With PET-MAD-S 1.6 (machine-learned potential), we obtain for LaZrBi [P4/nmm] an average volume per atom of 29.2 Å³/atom.